Computed values

ordered In0.5Ga0.5P0.5Sb0.5 [Cm] by optB88-vdW -> density of states within about 0.4 eV of the Fermi energy 0.073 states/eV per atom
TiTaCN [R3m], Sb incorporated on the Ta sublattice (Sb_{Ta}), site fraction 1/7 by rev-vdW-DF2 -> density of states within about 0.4 eV of the Fermi energy 0.317 states/eV per atom